Within r2SCAN+rVV10, a freestanding ZrO2 membrane with (001) faces and 6 cation layers, derived from the antipolar orthorhombic Pbca polymorph (indexed on a 10.1 × 5.3 × 5.1 Å cell, with 2 HF taken up on each face per 53 Å² cell) (remark: not checked against measurements; sensitive to the arrangement of H; the k-mesh can miss a band edge) is found to have an E_vac − E_VBM averaged over both surfaces of 7.32 eV, an electron affinity averaged over both surfaces of 2.87 eV and a calculated energy gap (counting any surface states) of 4.45 eV. an unsupported 8-cation-layer (101) slab cleaved from ferroelectric o-Hf0.5Zr0.5O2 (Pca21) (polar axis c, Hf and Zr in alternate planes, 1×2 cell, with 1 × (O²⁻ added on the positive face and O²⁻ taken off on the negative face) per 74 Å² cell) was studied in one-shot HSE06 on r2SCAN+rVV10 orbitals and geometries (remark: not checked against measurements; the k-mesh can miss a band edge), where its surface ionization energy at the positive end of the polarization equals 7.49 eV, its IE of the P⁻ face equals 6.80 eV, its electron affinity (positive polarization face) equals 2.34 eV, its electron affinity (EA) on the face with negative polarisation charge equals 1.65 eV and its calculated energy gap (counting any surface states) equals 5.15 eV. a vacuum-separated HfO2 (111) slab containing 5 cation planes and constructed from the cubic structure (space group Fm-3m) (with 1 HF taken up on each face per 44 Å² cell) was studied in one-shot HSE06 on r2SCAN+rVV10 orbitals and geometries (remark: not checked against measurements; the film left that phase as it relaxed, and what it became depends on the search; sensitive to the arrangement of H; the k-mesh can miss a band edge), where its E_vac − E_VBM averaged over both surfaces equals 8.41 eV, its electron affinity averaged over both surfaces equals 2.29 eV and its calculated energy gap (counting any surface states) equals 6.12 eV. Within one-shot HSE06 on r2SCAN+rVV10 orbitals and geometries, a free-standing ZrO2 slab (parent phase: tetragonal P42/nmc, orientation: (101), cation layers: 6) (indexed on a 3.6 × 3.6 × 5.2 Å cell, bare, doped with 2 Sc for Zr and 1 O vacancy per 45 Å² cell, dopants in the middle layers) (remark: not checked against measurements; the doped film is only metastable; the k-mesh can miss a band edge) is found to have an E_vac − E_VBM at the surface with the higher E_vac of 7.89 eV, a depth of the valence band maximum below the lower of the two surface vacuum levels of 7.53 eV, an electron affinity E_ea of the termination with the higher vacuum energy of 2.48 eV, an electron affinity of the surface with the lower vacuum level of 2.12 eV and a calculated energy gap (counting any surface states) of 5.41 eV. a free-standing (001) film of 6 cation layers cut from polar orthorhombic (Pca21) Hf0.5Zr0.5O2 (polar axis c, Hf and Zr in alternate planes, 1×2 cell, with 2 × (OH⁻ added on the positive face and H⁺ added on the negative face), doped with 2 La for Hf and 1 O vacancy per 53 Å² cell, dopants in the middle layers) was studied in r2SCAN+rVV10 (remark: not checked against measurements; sensitive to the arrangement of H; the k-mesh can miss a band edge), where its IE of the P⁻ face equals 7.01 eV and its electron affinity (EA) on the face with negative polarisation charge equals 2.93 eV. Within one-shot HSE06 on r2SCAN+rVV10 orbitals and geometries, a free-standing Hf0.5Zr0.5O2 slab (parent phase: monoclinic P21/c, orientation: (001), cation layers: 6) (Hf and Zr in alternate planes, 2×1 cell, bare, doped with 1 Ge for Hf per 53 Å² cell, dopants in the outermost cation layer at the face with the lower vacuum level before doping) (remark: not checked against measurements; includes a lasting rearrangement of the host; the k-mesh can miss a band edge) is found to have an ionisation energy at the face with the higher vacuum level before doping of 8.28 eV, an ionization energy of the face with the lower pre-doping vacuum level of 8.48 eV, an electron affinity at the face with the higher pre-doping vacuum level of 3.29 eV, an electron affinity on the side that had the lower vacuum level in the undoped film of 3.49 eV and a calculated energy gap (counting any surface states) of 4.99 eV. Within one-shot HSE06 on r2SCAN+rVV10 orbitals and geometries, a free-standing Hf0.5Zr0.5O2 slab (parent phase: monoclinic P21/c, orientation: (-111), cation layers: 6) (Hf and Zr in alternate planes, with 2 H2O taken up on each face, doped with 2 Y for Hf and 1 O vacancy per 44 Å² cell, dopants in the second cation layer at the face with the higher vacuum level before doping) (remark: not checked against measurements; sensitive to the arrangement of H; the k-mesh can miss a band edge) is found to have an ionisation energy at the face with the higher vacuum level before doping of 7.16 eV, an ionization energy of the face with the lower pre-doping vacuum level of 7.26 eV, an electron affinity at the face with the higher pre-doping vacuum level of 1.67 eV, an electron affinity on the side that had the lower vacuum level in the undoped film of 1.77 eV and a calculated energy gap (counting any surface states) of 5.49 eV.